Computed values

Formula; Symmetry; System; Theory; Remark; Result
Tl2Mg11Cd4Te16(021) slab; Cm, no. 8; -; DFT-r2SCAN; -; surface energy 0.26 J/m2
NaMgZnBeScSe5; P1, no. 1; -; DFT-r2SCAN; -; "density 4.36 g/cm³; energy above competing phases 45 meV/atom; cohesive energy 3.82 eV/atom"
SrCa2BiN; P4/mmm, no. 123; -; DFT-PBEsol; -; bulk modulus 55 GPa
Zn15Hf16RuO48; R3, no. 146; -; the Bethe-Salpeter equation (on r2SCAN's bands); -; "binding energy of the lowest singlet exciton by the Bethe-Salpeter equation 1.482 eV; height of the lowest singlet exciton above the lowest triplet 476.0 meV"
Cs5Cu2In2ReSe10; C2/c; neutral Cu vacancy; r2SCAN+rVV10; -; change of the net moment by a vacancy 1 μB
Zr3Ni3Sb4; I-43d, no. 220; -; DFT-r2SCAN; -; bulk modulus 128 GPa
K2Li6HfTe6; R-3, no. 148; -; r2SCAN+rVV10; -; volume 26.9 Å³/atom
Cs8Fe8SnGe15O48; P1, no. 1; -; r2SCAN+U; the magnetic order is undecided; "largest atomic moment 3.81 μB; magnetisation 0.00 T; lead of parallel spins over the best other order -3 meV per magnetic atom"
HgBeSe2(102) slab; I-42d, no. 122; -; DFT-r2SCAN; -; ionization potential 5.93 eV
GdUO4; I4_1/amd, no. 141; -; DFT-r2SCAN; -; "density 9.83 g/cm³; energy above competing phases 37 meV/atom; cohesive energy 7.18 eV/atom"
LiBa3SiTe4I3; P6_3, no. 173; Te-site Sb (Sb_Te); r2SCAN, against HSE06's band edges; -; "defect's donor level, below the conduction-band bottom 1.70 eV; defect's acceptor level, above the valence-band top 1.35 eV; defect's deepest level, from the nearer band edge 1.15 eV; defect's classical barrier to capture 0.61 eV"
Ti4Cd2AlC2Bi; P-3m1; -; r2SCAN+rVV10; -; formation energy -0.58 eV/atom
NaCl-type AgF; -; -; r2SCAN+rVV10; -; magnetic moment 0.00 μB/atom
Sn3WTeSe4; Pc; -; HSE06+D3; -; volume 24.4 Å³/atom
TiMnFe4Si2; P4/mmm, no. 123; -; DFT-r2SCAN; -; bulk modulus 245 GPa
Na3SeS2(10-12) slab; P321, no. 150; -; r2SCAN+rVV10; -; surface energy 0.54 J/m2
Sc4AsSe3; I4/mmm, no. 139; -; r2SCAN+rVV10; -; formation energy -1.82 eV/atom
Li2BeO2; I-42d, no. 122; -; PBE0; -; magnetic moment 0.00 μB/atom
Cu2NiMn3O8(100) slab; P4_332, no. 212; on: cation; r2SCAN+U; -; "adsorption energy of CO on a metal or metalloid ion -1.03 eV; adsorption energy of H2O on a metal or metalloid ion -0.71 eV; adsorption energy of CO on a metal or metalloid ion less that of H2O -0.33 eV"
NaTeOF5; P4/n, no. 85; -; DFT-HSE06; -; computed band gap 5.35 eV
NiRu; Pmmn; -; DFT-r2SCAN; -; bulk modulus 263 GPa
La3PaO7; Cmcm, no. 63; -; DFT-HSE06; -; computed least direct gap 4.73 eV
Cs4TaAsS3; P21; -; HSE06+D3; -; magnetic moment 0.00 μB/atom
K2PdSi5S12; I4/mcm, no. 140; -; DFT-HSE06; -; computed band gap 3.11 eV